First-principles data

[HSE06-D3(BJ)//r²SCAN+rVV10] Cl-terminated Si0.5Ge0.5(100)-(2×1) surface with one Cl per dimer atom, etch step (*Si)2(*SiCl)GeCl + H(g) → (*Si)2GeHCl + *SiCl• (H• breaking the Ge-Si dimer bond, from the Ge side), at a site where one Ge atom starts bonded to Cl at 2.16, Si at 2.40, Si at 2.41, Si at 2.46 Å, 1.22 nm² cell (remark: not checked against measurements; one random arrangement of the alloy): reaction energy ΔE = E(product) − E(separated reactants), most favorable site found = -1.09 eV
[RPBE] B at the coincidence interface of Mo(110) with TiN(001), one solute atom per 0.84 nm², matched at 12:10 surface cells, rotated by 26.2°, TiN strained by -1.9% and -4.1% (remark: the same calculation in r2SCAN missed its lab check; an idealized interface, with no sites tried inside the TiN; the fracture surfaces are metastable): Rice-Wang change in work of separation per solute atom, solute on the Mo fracture surface (negative if embrittling) = 1.10 eV
[harmonic transition-state theory on RPBE//rev-vdW-DF2] elementary step CH3CHCH2* + * → CH2CHCH2* + H* on Rh(211): log10 k_fwd (s⁻¹) at 200 °C = 11.2, log10 k_fwd (s⁻¹) at 300 °C = 11.5, log10 k_fwd (s⁻¹) at 400 °C = 11.7, log10 of the reverse rate constant in s⁻¹ at 300 °C, per site at unit coverages = 7.4, log10 of the fraction of gas-phase collisions with the surface that lead to reaction at 300 °C = -0.1
[RPBE ΔSCF on r²SCAN+rVV10 geometries] (2×2) phase of fcc-site O on Ir(111) at 1/4 ML coverage, surface Ir atom (bonded to 9 Ir, and to O of the adsorbate; 1.2 Å below the adsorbate-free surface's top heavy atom) beside adsorbed atomic O, coverage 0.98 per nm²: binding energy Eb of the iridium 4f7/2 level with respect to the Fermi energy after calibration to one experimental line = 60.49 eV, Ir 4f7/2 CLS relative to the substrate component = -0.32 eV
[one-shot HSE06 on r²SCAN+rVV10 orbitals and geometries] polar o-phase (Pca21) ZrO2 (111) film with 5 layers of metal ions and vacuum on both sides, polar axis c, with 1 × (OH⁻ added on the positive face and H⁺ added on the negative face) per 46 Å² cell (remark: not checked against measurements; sensitive to the arrangement of H; the k-mesh can miss a band edge): ionization potential of the positively poled surface = 7.28 eV, ionisation energy at the polarisation's negative face = 6.90 eV, EA (positive polar face) = 1.96 eV, electron affinity E_vac − EC on the side with negative bound polarization charge = 1.57 eV, computed energy gap (counting any surface states) = 5.32 eV
[PBEsol (partly with r²SCAN force constants) + T-matrix and Boltzmann transport] wurtzite AlN, P interstitial (P_i), charge -1, no free-carrier scattering, 1e20 defects/cm³, averaged over directions (remark: the same calculation in r2SCAN missed its lab check on dopants that give free carriers; the defect's scattering is probably a little low): phonon thermal conductivity degradation (T = 300 K) = 74 %, defect contribution to the thermal resistivity at 300 K = 9.1 m K/kW
[LDA] tetragonal (P42/nmc) ZrO2 doped with Sc on 6.25% of the cation sites, with compensating vacancies on 1.56% and uncompensated vacancies on 1.56% of the O sites, stress-free, one quasi-random Zr30Sc2O62 cell (remark: not checked against measurements): computed energy gap (counting any defect levels) = 1.03 eV
[DD-r²SCAN] quartz (SiO2) (space group #154), Cd on the Si site (Cd_Si), net spin 0 μB at charge 0 and 1 μB at charge -1 (remark: it has rearranged away from the named sites): (0/-) level relative to the valence band maximum = 4.12 eV, (0/-) level's depth below the conduction band minimum = 6.46 eV
[r²SCAN+rVV10] β-Si3N4(0001) with 6.0 Cl and 6.0 NH per nm², surface Cl atom (bonded to Si; level with the surface's top heavy atom; one of 9 alike): chlorine–silicon bond length = 2.07 angstrom
[r²SCAN+rVV10] single Co adatom on Co(0001) with 3% in-plane biaxial tension (remark: not checked against measurements): activation energy for adatom hopping along the easiest direction = 0.056 eV
[r2SCAN] Cu (space group #225), freestanding 1.77-nm-thick (110)-oriented thin film, 14 atomic layers: relaxed interlayer spacing d_1,2 (layers numbered from the top) = 1.141 angstrom, relaxed interlayer spacing d_2,3 (layers numbered from the top) = 1.322 angstrom, relaxed interlayer spacing d_3,4 (layers numbered from the top) = 1.251 angstrom
[RPBE on r²SCAN+rVV10 geometries] single Pb adatom on freestanding single-layer h-BN with an B-centred tetravacancy (central B and its three neighbours removed) (remark: not checked against measurements; the path didn't fully converge; assumes that the spin changes freely): out-of-plane migration barrier through the layer from the landing site = 3.53 eV